| crystal | symmetry | functional | enthalpy of formation [eV per atom] |
|---|---|---|---|
| Bi1 Cu2 V1 | No. 14 | r²SCAN+rVV10 | 0.06 |
| Sc1 Si3 | No. 63 | r²SCAN | -0.24 |